Q: What does r2SCAN give for O6ScY3 (R-3) (+0.75% equibiaxial strain in (10-10))?
A: The volume per atom is 14.3 Å^3/atom.

Task: estimate the PBEsol result for C2CrFeNa6O14Si2 (Pm) (remark: not the ground state).
Answer: volume per atom 11.6 Å^3/atom